DFT results

We ran transition-state theory on optB88-vdW//r2SCAN+rVV10 (no better than guessing on published processes) on the initial uptake of bis(cyclopentadienyl)dimethylhafnium after the inhibitor butanal (100 Pa; a full layer wherever it stays) on pair of bare W(110) and, as its reference, amorphous SiO2 with 4.1 OH/nm² (precursor gas at 10 Pa) (remark: r2SCAN+rVV10 missed its lab check on sticking probabilities; first steps on ideal surfaces, not a film's selectivity; one patch of a glass that a learned potential made; the limits are for a further step that takes 1 s or no time; the slab has a lower form; this approach missed its lab check on selectivity; uptake on W(110) is rough) and found that its lower limit of log10 of the uptake rate on W(110) over that on SiO2 (350 °C) is -5.5 and its upper limit of log10 of the uptake rate on W(110) over that on SiO2 (350 °C) is -4.0.